Calculated properties

| Formula | Symmetry | System | experiment | Theory | Computed VBM–CBM gap [eV] |
|---|---|---|---|---|---|
| Au5Ag | Cmmm | -0.5% uniaxial strain parallel to [010] | - | BEEF-vdW | 0.00 |
| ordered BaSn0.5Ge0.5 | C2 | - | - | HISS | 0.00 |
| ordered MgMo0.5W0.5Se4 | C2 | - | - | HSEsol | 0.37 |
| baddeleyite-type TiO2 | P21/c | - | TiO2 (anatase, I41/amd): band gap 3.2 eV (bulk value) | r²SCANh | 3.59 |
| Ge2N2O | Cmc21 | +1.6% biaxial strain in the (001) plane | - | HSE | 4.30 |
| ordered Mg0.5Cd0.5CN2 | R-3m | superlattice with 1/1 periodicity | - | B1WC | 4.20 |
| Hf4RhAg | P4/mmm | - | - | MS0 | 0.00 |
| rhombohedral Sb | R-3m | -1.5% (10-10) biaxial strain | unstrained Sb (amorphous): band gap 0.1 eV | HSE12s | 0.00 |